Computed values

Calculations on the gas-phase dissociative ionization e⁻ + SiMe3(OPh) → SiMe3 + OPh⁺ + 2 e⁻ with B2GP-PLYP-D3(BJ)//ωB97X-D3(BJ) (remark: not checked against measurements) yield a thermochemical threshold Eth(0 K) of 12.90 eV.

Calculations on gaseous WOF4(NHMe2) (name: (dimethylamine)tetrafluorooxotungsten) with B2GP-PLYP-D3(BJ)//ωB97X-D3(BJ) (remark: not checked against measurements) yield an ionisation energy (vertical) of 10.97 eV, an adiabatic ionization potential (cation consists of loosely bound fragments) of 9.12 eV, a vertical EA of 1.02 eV, an AEA of 1.63 eV and a VDE (anion) of 2.22 eV.

Calculations on As on O's site in α-quartz SiO2 [P3221] (charge +1) with r²SCAN (remark: the ground state's spin is unsure) yield an average Bader charge of 2 Si atoms 2.3 Å from the defect center of 2.97 e, an O Bader charge (one atom, 2.6 Å from the defect center) of -1.57 e, an average Bader charge of 2 O atoms 2.9 Å from the defect center of -1.60 e, an average Bader charge of 3 O atoms 3.0 Å from the defect center of -1.62 e, a Si Bader charge (one atom, 3.0 Å from the defect center) of 3.22 e and an O Bader charge (one atom, 3.1 Å from the defect center) of -1.61 e.

Calculations on RP-phase Sr₃Ti₂O₇ with 4 Ba_Sr per 2 f.u. (lowest arrangement found, stress-free, space group Fmm2) with r²SCAN+rVV10 (remark: not checked against measurements) yield an average length of the bonds to barium of 2.783 Å, a shortest nearest-neighbour bond length at Ba sites of 2.758 Å, an effective coordination number (ECN) of barium of 9, a maximum barium offset with respect to its site in the ideal structure of 0.04 Å, an average length of the bonds to strontium of 2.765 Å and a shortest nearest-neighbour bond length at Sr sites of 2.719 Å.

Calculations on a Zn_Si center in 4H-silicon carbide (4H, hexagonal silicon site, -2 charge state, defect density 1e20 cm⁻³, electron-phonon scattering neglected) with PBEsol (partly with r²SCAN force constants) + T-matrix and Boltzmann transport (remark: the same calculation in r2SCAN missed its lab check on dopants that give free carriers; from a small supercell, whose images affect the defect strongly) yield an average phonon-defect scattering rate at 2 THz due to the mass difference only of 0.16 ns⁻¹, an average phonon-defect scattering rate at 3 THz due to the mass difference only of 1.0 ns⁻¹, an average phonon-defect scattering rate at 4 THz due to the mass difference only of 4.5 ns⁻¹, an average phonon-defect scattering rate at 6 THz due to the mass difference only of 78 ns⁻¹, an average phonon-defect scattering rate at 8 THz due to the mass difference only of 94 ns⁻¹ and an average phonon-defect scattering rate at 12 THz due to the mass difference only of 48 ns⁻¹.

Calculations on the gas-phase ion-pair formation e⁻ + Rh(allyl)(CO) → Rh(CO)⁻ + allyl⁺ + e⁻ with CCSD(T)//ωB97X-D3(BJ) (remark: not checked against measurements) yield a thermochemical threshold Eth(0 K) of 9.69 eV.

With HSE06 on r²SCAN+rVV10 geometries, we obtain for layered hexagonal (held flat) GaN with Zn on 2.08% of the cation sites and O on 2.08% of the anion sites (stress-free, one quasi-random Ga47ZnN47O cell) (remark: this method missed its lab check) a theoretical bandgap energy (counting any defect levels) of 2.72 eV.

With B2GP-PLYP-D3(BJ)//ωB97X-D3(BJ), we obtain for the formation of the CrO₂⁺/O⁻ ion pair in electron collisions with free CrO₃ molecules (remark: not checked against measurements) a thermochemical threshold Eth(0 K) of 13.17 eV.

With r²SCAN ΔSCF on r²SCAN+rVV10 geometries, we obtain for a Si atom (in C2H9N2Si; bonded to H and 2 N, and to N of the surface) of the adsorbed product of the step N-SiH(NMe2)2* + NH3 → N-SiH(NH2)(NMe2)* + HNMe2 (earlier: SiH(NMe2)3 binds at N-H and loses NMe2 as HNMe2) on β-Si₃N₄ (0001) with surface densities of 6.0 nm⁻² for NH₂ and 6.0 nm⁻² for NH (θ = 0.67 nm⁻²) (remark: not checked against measurements; the product may have lower forms) a core-level Si 2p3/2 binding-energy shift (relative to Si bonded to H and 3 N in gaseous SiH(NMe2)3) of -1.06 eV, an initial-state part of the Si 2p3/2 shift (relative to Si bonded to H and 3 N in gaseous SiH(NMe2)3) of -0.27 eV and a final-state (screening) part of the Si 2p3/2 shift (relative to Si bonded to H and 3 N in gaseous SiH(NMe2)3) of -0.79 eV.

Calculations on C2H5SH adsorbed on bare Cu(111) (undissociated, 1.14 molecules/nm²) with r²SCAN+rVV10 yield an E_def(surface) of 0.06 eV, an adsorbate preparation energy of 0.04 eV, an E_int between the deformed adsorbate and surface of -1.03 eV and an E_ads,nl (nonlocal dispersion part of the adsorption energy) of -0.34 eV.

Calculations on a S_O center in wurtzite beryllium oxide [P6₃mc] with r²SCAN yield a minimum S–O interatomic distance in charge state +4 of 1.68 Å, a displacement of S from the lattice site in charge state +4 of 0.73 Å, a minimum S–O interatomic distance in charge state +3 of 1.64 Å, a displacement of S from the lattice site in charge state +3 of 0.47 Å, a minimum S–O interatomic distance in charge state +2 of 1.75 Å and a displacement of S from the lattice site in charge state +2 of 0.33 Å.

Calculations on gaseous c-C4F8O (name: octafluorotetrahydrofuran) with PBE0-D3(BJ)//ωB97X-D3(BJ) (remark: not checked against measurements) yield an EA_ad (anion greatly elongated) of 0.19 eV and a vertical detachment energy of the anion (strongly elongated geometry) of 3.18 eV.

Calculations on the formation of the MoOF⁺/Cl⁻ ion pair in electron collisions with free MoOFCl molecules with B2GP-PLYP-D3(BJ)//ωB97X-D3(BJ) (remark: not checked against measurements) yield a thermochemical threshold Eth(0 K) of 9.28 eV.

Calculations on the gas-phase dissociative ionization e⁻ + RuCp → Ru + Cp⁺ + 2 e⁻ with B2GP-PLYP-D3(BJ)//ωB97X-D3(BJ) (remark: not checked against measurements; an atom's spin-orbit lowering may be too small) yield a thermochemical threshold Eth(0 K) of 11.61 eV.

With rev-vdW-DF2, we obtain for the splitting of an adsorbed SiH₂SiH₂ molecule into 2 SiH₂ adspecies on Co/Si-terminated CoSi(100) (remark: this method missed its lab check; the saddle has no imaginary mode on a rigid slab) a transition-state energy relative to the adsorbed reactant of 0.64 eV.

Calculations on fluorine trapped by the copper vacancy in CuAl₂ (copper dialuminide) [I4/mcm] (F coordinated by 2 Al, vacancy formation energy included, F referenced to F₂ gas and removed Cu to elemental Cu) with r²SCAN (remark: not checked against measurements; a site further from the vacancy may bind it more) yield a heat of solution without zero-point correction of -1.94 eV and a ZPE-corrected solution energy of -1.91 eV.

With r²SCAN, we obtain for a nearest-neighbor P_N–As_N pair in α-gallium nitride (charge 0, atom: P with 4 Ga at 2.19 to 2.21 Å, part of the defect) a ground-state Bader charge of P of -1.03 e.

Calculations on the reaction Mn* + BCl3(g) → [1 B in Mn's place, with 1 Cl adsorbed]* + MnCl2(g) at a top Mn atom (originally bonded to 5 O) on bare (100) facet of MnO (cell area 1.35 nm²) with RPBE//r²SCAN+rVV10 (remark: not checked against measurements) yield a conversion energy ΔE_conv of -1.65 eV.

With optB88-vdW//rev-vdW-DF2, we obtain for the reaction Ru(Me-amd)2(CO)2* + O* → Ru(Me-amd)2(CO)* + CO2* on Ru(0001) (Me-amd: N,N'-dimethylacetamidinate) (remark: this method puts whole depositions too far uphill) a surface reaction energy ΔE, each adsorbate in its own cell of 0.07 eV.

With ωB97M-V//ωB97X-D3(BJ), we obtain for the formation of the CO⁺/Ru(C₂H₄)(CO)₂⁻ ion pair in electron collisions with free Ru(C₂H₄)(CO)₃ molecules (remark: not checked against measurements) a thermochemical threshold Eth(0 K) of 14.16 eV.

With binary-encounter-Bethe (BEB) theory on Hartree-Fock orbitals with an ωB97M-V threshold, we obtain for gaseous Mo(iPrCp)H (name: hydrido(isopropylcyclopentadienyl)molybdenum) (remark: not checked against measurements; Hartree-Fock's electronic state may differ from DFT's; a ground state's spin is unsure) a 8 eV total electron ionisation (EI) cross-section of 0.242 Å², a 10 eV total electron ionisation (EI) cross-section of 0.912 Å², a 12 eV total electron ionisation (EI) cross-section of 2.34 Å², a 15 eV total electron ionisation (EI) cross-section of 4.76 Å², a 20 eV total electron ionisation (EI) cross-section of 9.82 Å² and a 30 eV total electron ionisation (EI) cross-section of 17.1 Å².

With GGA-PBEsol, we obtain for NbOsTe₄ [Pmn2₁] (r2SCAN-relaxed structure, a < b < c) (remark: without dispersion, so weakly bound layers or chains may lie too far apart) a ballistic-limit conductance per cross-sectional area, current crossing the (001) plane of 0.0611 ×10¹⁵ S/m², a ballistic-limit conductance per cross-sectional area, current crossing the (100) plane of 0.201 ×10¹⁵ S/m², a ballistic-limit conductance per cross-sectional area, current crossing the (010) plane of 0.0872 ×10¹⁵ S/m², a ballistic-limit conductance per cross-sectional area, current crossing the (110) plane of 0.194 ×10¹⁵ S/m², a ballistic-limit conductance per cross-sectional area, current crossing the (101) plane of 0.194 ×10¹⁵ S/m² and a ballistic-limit conductance per cross-sectional area, current crossing the (011) plane of 0.0820 ×10¹⁵ S/m².

Calculations on Si on Sc's site in Al3Sc [Pm-3m] with LAK + defect scattering theory (remark: not checked against measurements) yield a dilute-limit defect resistivity per at.% of 10.9 μΩ cm per at.%.

Calculations on Nb₃Bi [Pm3̄n] (at the r2SCAN equilibrium geometry) with r²SCAN+SOC + Boltzmann transport with a constant mean free path (remark: the same calculation in r2SCAN missed its lab check; the mean Hall coefficient's sign depends on the scattering that is assumed) yield an initial slope dρ_H/dB of the ordinary Hall resistivity at 295 K (negative if electron-like) of 6.24 ×10⁻¹⁰ m³/C.

With ωB97M-V//PBE0-D3(BJ), we obtain for the gas-phase reaction SiHMe(OEt)2 + HF → SiMeF(OEt)2 + H2 (remark: not checked against measurements; the barrier from the reactants' complex may be much higher) a Δ‡H (one step, 298 K, from separated reactants) of 93.9 kJ mol⁻¹, a Δ‡G (one step, 298 K, 1 bar, from separated reactants) of 139 kJ mol⁻¹, a Δ‡G (one step, 500 K, 1 bar, from separated reactants) of 171 kJ mol⁻¹ and a Δ‡G (one step, 700 K, 1 bar, from separated reactants) of 202 kJ mol⁻¹.

With ωB97M-V without VV10//ωB97X-D3(BJ), we obtain for gaseous Rh(acac)(C4H6) (name: (acetylacetonato)(butadiene)rhodium) (remark: not checked against measurements) a static isotropic electronic polarizability α_iso of 22.7 Å3.

With ωB97M-V/SMD//B3LYP-D4, we obtain for the first transition state in the aqueous cleavage of the Si-N bond of Si(NH2)2F-NHSiH3 (a cluster model of silicon nitride) by water (2 further explicit waters, in pure water, associative path; at this point: Si-O forms) a Wiberg bond index of the Si–N bond to the leaving group of 0.75, an IAO-derived charge of the silicon center of 1.83 e, a net atomic charge of the leaving N from IAO population analysis of -1.20 e and a Wiberg bond order of the Si–O bond being formed of 0.15.

Calculations on the reaction [C2H5O]* + HfCl4 → Cl* + [C2H5O]HfCl3 at a full inhibitor layer of ethanol (bound by EtOH → C2H5O* + ½ H2; 6.7 per nm²) on TiN (100), bare (supercell area of 1.78 nm²) with r²SCAN+rVV10 (remark: not checked against measurements; in the adsorbed product the ligand only bridges to the surface) yield a ΔE, separated reactants → adsorbed products of 0.46 eV.

With DD-RSH-CAM, we obtain for a P_Sb center in zinc-blende gallium antimonide an only stable charge state of 0.00 e.

Calculations on an N vacancy near the interface of Si2N2O on Si(001) (1.7 Å into the amorphous Si2N2O from interface 2, at a site bonded to 3 Si) with HSE (remark: one site in one model; shallow levels aren't counted; a nearby site is lower; a lower state of another sort isn't counted) yield an energetically favored charge state with EF at the VBM of silicon of 1 e and a q at EF = E_CBM of Si of -1 e.

Calculations on OH adsorbed on amorphous Al2O3 with 7.2 OH per nm² (coverage 0.90 per nm², reacted: OH2 (with H from the surface, on Al)) with HSE06-D3//r²SCAN+rVV10 (remark: not checked against measurements; one small patch, and a learned potential made the glass; the surface is metastable, as it has a lower form; other products may be lower) yield a ΔE_ads, reactive, from the gas phase (exothermic < 0) of -1.18 eV.

With r²SCAN-D4//ωB97X-D3(BJ), we obtain for the gas-phase reaction Zr(N(CH3)2)4 + SiH3OH → Zr(N(CH3)2)3(OSiH3) + HN(CH3)2 (second reactant: a molecular model of a lone silanol, in its smallest model; surface modeled: silica) (remark: not checked against measurements) a ΔHr(T = 298 K) of -96.8 kJ mol⁻¹.